PSG with a cation fraction P/(P + Si) of 1/9 (model Si32P4O74), one triplet O2 molecule, static geometry at the minimum-energy site of one simulation cell, centre 2.73 Å from the closest atom of the guest-free glass, closest contact O···O = 2.78 Å; r²SCAN+rVV10 (remark: the glass is a bond-switching model; the search can miss sites where the gas takes an electron or reacts); highest harmonic normal-mode frequency of the gas species with the glass network fixed 1640 cm^-1; harmonic vibrational frequency of the guest's 2nd highest mode with the glass atoms frozen 160 cm^-1; 3rd highest harmonic frequency of the guest (host atoms fixed) 130 cm^-1; 4th largest harmonic wavenumber of the guest species with the host immobilized 110 cm^-1; 5th largest harmonic wavenumber of the guest species with the host immobilized 80 cm^-1; 6th largest harmonic wavenumber of the guest species with the host immobilized 50 cm^-1
organosilica glass (SiCOH) with Si:CH3 = 3:2 (model composition Si27C18O45H54), one CO2 molecule, energetically preferred site in one glass model, centered 2.65 Å from the nearest atom of the unperturbed network, closest approach O–H at 2.66 Å, guest at rest; r²SCAN+rVV10 (remark: the glass is a bond-switching model); 7th largest harmonic wavenumber of the guest species with the host immobilized 90 cm^-1; 8th largest harmonic wavenumber of the guest species with the host immobilized 70 cm^-1; 9th largest harmonic wavenumber of the guest species with the host immobilized 60 cm^-1
amorphous SiOCN containing 11 atomic percent hydrogen (modeled as Si40O40N18C10H14), one HF molecule, at one cell's bottleneck, in a ring of 12 Si, 1 C, 5 N and 6 O atoms, centred 2.33 Å from the nearest atom of the undisturbed glass, closest contact H to H 1.78 Å, at the transition state; r²SCAN+rVV10 (remark: the glass is a bond-switching model; for the intact gas, which may also react with the glass; one of the path's saddles is unconfirmed, so the barrier may be too low); highest harmonic normal-mode frequency of the gas species with the glass network fixed 3900 cm^-1; harmonic vibrational frequency of the guest's 2nd highest mode with the glass atoms frozen 420 cm^-1; 3rd highest harmonic frequency of the guest (host atoms fixed) 170 cm^-1; 4th largest harmonic wavenumber of the guest species with the host immobilized 90 cm^-1; 5th largest harmonic wavenumber of the guest species with the host immobilized 70 cm^-1
organosilicate glass (SiCOH) with 25% of its bridges as Si-CH2-Si (Si32C16O48H32 model), one H2 molecule, transition state at the bottleneck of one cell, ring of 9 Si, 3 C and 6 O atoms, centered 1.06 Å from the nearest atom of the unperturbed glass, shortest contact H–H 1.94 Å; r²SCAN+rVV10 (remark: the glass is a bond-switching model); highest harmonic normal-mode frequency of the gas species with the glass network fixed 4410 cm^-1; harmonic vibrational frequency of the guest's 2nd highest mode with the glass atoms frozen 560 cm^-1; 3rd highest harmonic frequency of the guest (host atoms fixed) 460 cm^-1; 4th largest harmonic wavenumber of the guest species with the host immobilized 420 cm^-1; 5th largest harmonic wavenumber of the guest species with the host immobilized 320 cm^-1
Al2SiO5 (amorphous), one H2 molecule, diffusion-path bottleneck for a single cell, surrounding ring of 3 Al, 3 Si and 6 O, nearest atom of the undisturbed glass 1.82 Å from the centre, closest gas–glass pair H–O at 2.24 Å, evaluated at the transition state; r²SCAN+rVV10 (remark: a learned potential made the glass; bonds of the glass change); highest harmonic normal-mode frequency of the gas species with the glass network fixed 4460 cm^-1; harmonic vibrational frequency of the guest's 2nd highest mode with the glass atoms frozen 950 cm^-1; 3rd highest harmonic frequency of the guest (host atoms fixed) 640 cm^-1; 4th largest harmonic wavenumber of the guest species with the host immobilized 580 cm^-1; 5th largest harmonic wavenumber of the guest species with the host immobilized 370 cm^-1
BPSG with an atomic ratio B:P:Si = 3:2:14 (modeled as Si28B6P4O75), one Kr atom, diffusion-path bottleneck for a single cell, surrounding ring of 5 Si, 2 P and 7 O, nearest atom of the undisturbed glass 0.89 Å from the centre, closest gas–glass pair Kr–O at 2.79 Å, evaluated at the transition state; r²SCAN+rVV10 (remark: the glass is a bond-switching model; bonds of the glass change; counted from a lower form of the glass); highest harmonic normal-mode frequency of the gas species with the glass network fixed 170 cm^-1; harmonic vibrational frequency of the guest's 2nd highest mode with the glass atoms frozen 130 cm^-1
Si4O5N2 (amorphous), one HCl molecule, energetically preferred site in one glass model, centered 2.81 Å from the nearest atom of the unperturbed network, closest approach H–O at 1.69 Å, guest at rest; r²SCAN+rVV10 (remark: a learned potential made the glass; for the intact gas, which may also react with the glass); highest harmonic normal-mode frequency of the gas species with the glass network fixed 2550 cm^-1; harmonic vibrational frequency of the guest's 2nd highest mode with the glass atoms frozen 580 cm^-1; 3rd highest harmonic frequency of the guest (host atoms fixed) 430 cm^-1; 4th largest harmonic wavenumber of the guest species with the host immobilized 170 cm^-1; 5th largest harmonic wavenumber of the guest species with the host immobilized 120 cm^-1; 6th largest harmonic wavenumber of the guest species with the host immobilized 80 cm^-1
hydrogenated amorphous silicon carbide (a-SiC:H, 42 at.% H, Si40C44H60 cell), one CH4 molecule, static geometry at the minimum-energy site of one simulation cell, centre 2.2 Å from the closest atom of the guest-free glass, closest contact H···H = 1.89 Å; r²SCAN+rVV10 (remark: the glass is a bond-switching model); highest harmonic normal-mode frequency of the gas species with the glass network fixed 3170 cm^-1; harmonic vibrational frequency of the guest's 2nd highest mode with the glass atoms frozen 3150 cm^-1; 3rd highest harmonic frequency of the guest (host atoms fixed) 3130 cm^-1; 4th largest harmonic wavenumber of the guest species with the host immobilized 3020 cm^-1; 5th largest harmonic wavenumber of the guest species with the host immobilized 1540 cm^-1; 6th largest harmonic wavenumber of the guest species with the host immobilized 1540 cm^-1
hydrogenated amorphous silicon carbonitride (SiCN:H) with 39% H (modelled as Si36N22C28H54), one NH3 molecule, at one cell's bottleneck, centred 1.84 Å from the nearest atom of the undisturbed glass, closest contact H to H 1.97 Å, at the transition state; r²SCAN+rVV10 (remark: the glass is a bond-switching model); highest harmonic normal-mode frequency of the gas species with the glass network fixed 3590 cm^-1; harmonic vibrational frequency of the guest's 2nd highest mode with the glass atoms frozen 3550 cm^-1; 3rd highest harmonic frequency of the guest (host atoms fixed) 3440 cm^-1; 4th largest harmonic wavenumber of the guest species with the host immobilized 1630 cm^-1; 5th largest harmonic wavenumber of the guest species with the host immobilized 1630 cm^-1; 6th largest harmonic wavenumber of the guest species with the host immobilized 1070 cm^-1
HfSiO4 (amorphous), one Ar atom, diffusion-path bottleneck for a single cell, surrounding ring of 3 Hf, 4 Si and 7 O, nearest atom of the undisturbed glass 1.96 Å from the centre, closest gas–glass pair Ar–O at 2.47 Å, evaluated at the transition state; r²SCAN+rVV10 (remark: a learned potential made the glass; bonds of the glass change); highest harmonic normal-mode frequency of the gas species with the glass network fixed 290 cm^-1; harmonic vibrational frequency of the guest's 2nd highest mode with the glass atoms frozen 160 cm^-1
Ta2O5 (amorphous), one He atom, guest at the saddle point in one glass model's migration bottleneck, inside a ring with 7 Ta and 7 O members, centred 1.73 Å from the nearest atom before gas insertion, tightest contact He to O 2.09 Å; r²SCAN+rVV10 (remark: a learned potential made the glass); highest harmonic normal-mode frequency of the gas species with the glass network fixed 670 cm^-1; harmonic vibrational frequency of the guest's 2nd highest mode with the glass atoms frozen 340 cm^-1
amorphous TiSi2O6, one H2 molecule, at one cell's bottleneck, in a ring of 3 Ti, 3 Si and 6 O atoms, centred 2.16 Å from the nearest atom of the undisturbed glass, closest contact H to O 2.19 Å, at the transition state; r²SCAN+rVV10 (remark: a learned potential made the glass); highest harmonic normal-mode frequency of the gas species with the glass network fixed 4460 cm^-1; harmonic vibrational frequency of the guest's 2nd highest mode with the glass atoms frozen 690 cm^-1; 3rd highest harmonic frequency of the guest (host atoms fixed) 600 cm^-1; 4th largest harmonic wavenumber of the guest species with the host immobilized 410 cm^-1; 5th largest harmonic wavenumber of the guest species with the host immobilized 190 cm^-1
organosilicate glass (SiCOH) with one methyl group to each Si (modelled as Si22C22O33H66), one triplet O2 molecule, at one cell's lowest site, centred 2.45 Å from the nearest atom of the undisturbed glass, closest contact O to H 2.72 Å, at rest; r²SCAN+rVV10 (remark: the glass is a bond-switching model; the search can miss sites where the gas takes an electron or reacts); highest harmonic normal-mode frequency of the gas species with the glass network fixed 1640 cm^-1; harmonic vibrational frequency of the guest's 2nd highest mode with the glass atoms frozen 100 cm^-1; 3rd highest harmonic frequency of the guest (host atoms fixed) 80 cm^-1; 4th largest harmonic wavenumber of the guest species with the host immobilized 70 cm^-1; 5th largest harmonic wavenumber of the guest species with the host immobilized 60 cm^-1; 6th largest harmonic wavenumber of the guest species with the host immobilized 50 cm^-1
amorphous hydrogenated silicon nitride (SiN:H) with 20 atomic percent hydrogen (simulation cell Si44N62H26), one H2O molecule, transition state with a closest contact of 1.40 Å between two H atoms, at the bottleneck of one cell, centered 0.62 Å from the nearest atom of the glass before insertion; r²SCAN+rVV10 (remark: the glass is a bond-switching model; for the intact gas, which may also react with the glass); 7th largest harmonic wavenumber of the guest species with the host immobilized 300 cm^-1; 8th largest harmonic wavenumber of the guest species with the host immobilized 210 cm^-1
C96H54 model of a-C:H at 36 at% H, one NH3 molecule, transition state with a closest contact of 1.65 Å between two H atoms, at the bottleneck of one cell, centered 1.77 Å from the nearest atom of the glass before insertion; r²SCAN+rVV10 (remark: the glass is a bond-switching model; for the intact gas, which may also react with the glass); highest harmonic normal-mode frequency of the gas species with the glass network fixed 3630 cm^-1; harmonic vibrational frequency of the guest's 2nd highest mode with the glass atoms frozen 3610 cm^-1; 3rd highest harmonic frequency of the guest (host atoms fixed) 3490 cm^-1; 4th largest harmonic wavenumber of the guest species with the host immobilized 1670 cm^-1; 5th largest harmonic wavenumber of the guest species with the host immobilized 1650 cm^-1; 6th largest harmonic wavenumber of the guest species with the host immobilized 1140 cm^-1
amorphous Si2N2O, one Ar atom, at one cell's bottleneck, in a ring of 6 Si, 5 N and 1 O atoms, centred 1.82 Å from the nearest atom of the undisturbed glass, closest contact Ar to N 2.39 Å, at the transition state; r²SCAN+rVV10 (remark: a learned potential made the glass); highest harmonic normal-mode frequency of the gas species with the glass network fixed 390 cm^-1; harmonic vibrational frequency of the guest's 2nd highest mode with the glass atoms frozen 240 cm^-1
amorphous SiBCN containing 8 atomic percent hydrogen (modeled as Si28B24N54C8H10), one NH3 molecule, energetically preferred site in one glass model, centered 2.24 Å from the nearest atom of the unperturbed network, closest approach N–Si at 2.05 Å, guest at rest; r²SCAN+rVV10 (remark: the glass is a bond-switching model; for the intact gas, which may also react with the glass); highest harmonic normal-mode frequency of the gas species with the glass network fixed 3460 cm^-1; harmonic vibrational frequency of the guest's 2nd highest mode with the glass atoms frozen 3430 cm^-1; 3rd highest harmonic frequency of the guest (host atoms fixed) 3340 cm^-1; 4th largest harmonic wavenumber of the guest species with the host immobilized 1650 cm^-1; 5th largest harmonic wavenumber of the guest species with the host immobilized 1620 cm^-1; 6th largest harmonic wavenumber of the guest species with the host immobilized 1320 cm^-1
low-density SiO2 glass, one Kr atom, energetically preferred site in one glass model, centered 3.49 Å from the nearest atom of the unperturbed network, closest approach Kr–O at 3.51 Å, guest at rest; r²SCAN+rVV10 (remark: the glass is a bond-switching model); highest harmonic normal-mode frequency of the gas species with the glass network fixed 30 cm^-1; harmonic vibrational frequency of the guest's 2nd highest mode with the glass atoms frozen 20 cm^-1; 3rd highest harmonic frequency of the guest (host atoms fixed) 10 cm^-1
non-crystalline silicon oxycarbide containing 9 atom % C but no H (simulation cell Si42C10O64), one Kr atom, diffusion-path bottleneck for a single cell, surrounding ring of 6 Si, 1 C and 5 O, nearest atom of the undisturbed glass 1.8 Å from the centre, closest gas–glass pair Kr–O at 2.51 Å, evaluated at the transition state; r²SCAN+rVV10 (remark: the glass is a bond-switching model); highest harmonic normal-mode frequency of the gas species with the glass network fixed 230 cm^-1; harmonic vibrational frequency of the guest's 2nd highest mode with the glass atoms frozen 200 cm^-1
amorphous sp²-bonded BN, one Ne atom, at one cell's lowest site, centred 3.02 Å from the nearest atom of the undisturbed glass, closest contact Ne to B 3.03 Å, at rest; r²SCAN+rVV10 (remark: the glass is a bond-switching model); highest harmonic normal-mode frequency of the gas species with the glass network fixed 90 cm^-1; harmonic vibrational frequency of the guest's 2nd highest mode with the glass atoms frozen 50 cm^-1; 3rd highest harmonic frequency of the guest (host atoms fixed) 30 cm^-1
methylated silica glass (SiCOH) with three Si atoms per methyl group (simulation cell Si30C10O55H30), one Ne atom, energetically preferred site in one glass model, centered 3.03 Å from the nearest atom of the unperturbed network, closest approach Ne–O at 3.04 Å, guest at rest; r²SCAN+rVV10 (remark: the glass is a bond-switching model); highest harmonic normal-mode frequency of the gas species with the glass network fixed 60 cm^-1; harmonic vibrational frequency of the guest's 2nd highest mode with the glass atoms frozen 50 cm^-1
amorphous fluorinated silicon oxide (SiOF) with 7 at.% fluorine (simulation cell Si36F8O68), one Ne atom, energetically preferred site in one glass model, centered 2.92 Å from the nearest atom of the unperturbed network, closest approach Ne–O at 2.94 Å, guest at rest; r²SCAN+rVV10 (remark: the glass is a bond-switching model); highest harmonic normal-mode frequency of the gas species with the glass network fixed 90 cm^-1; harmonic vibrational frequency of the guest's 2nd highest mode with the glass atoms frozen 60 cm^-1; 3rd highest harmonic frequency of the guest (host atoms fixed) 40 cm^-1
hydrogenated amorphous silicon carbonitride (a-SiCN:H, 21 at.% H, Si46N32C26H28 cell), one CH4 molecule, at one cell's bottleneck, in a ring of 7 Si, 2 C and 5 N atoms, centred 0.42 Å from the nearest atom of the undisturbed glass, closest contact H to Si 1.86 Å, at the transition state; r²SCAN+rVV10 (remark: the glass is a bond-switching model; bonds of the glass change; for the intact gas, which may also react with the glass); 13th largest harmonic wavenumber of the guest species with the host immobilized 410 cm^-1; 14th largest harmonic wavenumber of the guest species with the host immobilized 330 cm^-1
Si36O75H6 model of amorphous SiO2 with a 1:6 OH-to-Si ratio, one CO molecule, at one cell's bottleneck, in a ring of 7 Si and 7 O atoms, centred 2.08 Å from the nearest atom of the undisturbed glass, closest contact O to O 2.45 Å, at the transition state; r²SCAN+rVV10 (remark: the glass is a bond-switching model); highest harmonic normal-mode frequency of the gas species with the glass network fixed 2190 cm^-1; harmonic vibrational frequency of the guest's 2nd highest mode with the glass atoms frozen 300 cm^-1; 3rd highest harmonic frequency of the guest (host atoms fixed) 240 cm^-1; 4th largest harmonic wavenumber of the guest species with the host immobilized 230 cm^-1; 5th largest harmonic wavenumber of the guest species with the host immobilized 190 cm^-1
a-Si:H with 10 at.% H (H12Si108 model), one CO molecule, energetically preferred site in one glass model, centered 2.88 Å from the nearest atom of the unperturbed network, closest approach C–Si at 2.62 Å, guest at rest; r²SCAN+rVV10 (remark: a learned potential made the glass; for the intact gas, which may also react with the glass); highest harmonic normal-mode frequency of the gas species with the glass network fixed 1980 cm^-1; harmonic vibrational frequency of the guest's 2nd highest mode with the glass atoms frozen 270 cm^-1; 3rd highest harmonic frequency of the guest (host atoms fixed) 190 cm^-1; 4th largest harmonic wavenumber of the guest species with the host immobilized 170 cm^-1; 5th largest harmonic wavenumber of the guest species with the host immobilized 120 cm^-1; 6th largest harmonic wavenumber of the guest species with the host immobilized 80 cm^-1
Al2O3 (amorphous), one H2 molecule, energetically preferred site in one glass model, centered 2.08 Å from the nearest atom of the unperturbed network, closest approach H–O at 2.00 Å, guest at rest; r²SCAN+rVV10 (remark: a learned potential made the glass); highest harmonic normal-mode frequency of the gas species with the glass network fixed 4110 cm^-1; harmonic vibrational frequency of the guest's 2nd highest mode with the glass atoms frozen 960 cm^-1; 3rd highest harmonic frequency of the guest (host atoms fixed) 780 cm^-1; 4th largest harmonic wavenumber of the guest species with the host immobilized 620 cm^-1; 5th largest harmonic wavenumber of the guest species with the host immobilized 510 cm^-1; 6th largest harmonic wavenumber of the guest species with the host immobilized 430 cm^-1
ZrSiO4 (amorphous), one He atom, diffusion-path bottleneck for a single cell, surrounding ring of 2 Zr, 4 Si and 6 O, nearest atom of the undisturbed glass 1.8 Å from the centre, closest gas–glass pair He–O at 2.10 Å, evaluated at the transition state; r²SCAN+rVV10 (remark: a learned potential made the glass); highest harmonic normal-mode frequency of the gas species with the glass network fixed 700 cm^-1; harmonic vibrational frequency of the guest's 2nd highest mode with the glass atoms frozen 480 cm^-1
ZrO2 (amorphous), one Ne atom, energetically preferred site in one glass model, centered 2.37 Å from the nearest atom of the unperturbed network, closest approach Ne–O at 2.44 Å, guest at rest; r²SCAN+rVV10 (remark: a learned potential made the glass); highest harmonic normal-mode frequency of the gas species with the glass network fixed 250 cm^-1; harmonic vibrational frequency of the guest's 2nd highest mode with the glass atoms frozen 180 cm^-1; 3rd highest harmonic frequency of the guest (host atoms fixed) 100 cm^-1